Calculated properties

At the GFN1-xTB (tight binding) level, the As<sub>Se</sub> defect (next to 3 Mo) in TiMoSe<sub>4</sub> (P-6m2, No. 187) (As doping level: 6.25%) shows a DOS within ~0.4 eV of E<sub>F</sub> of 0.761 states/eV per atom.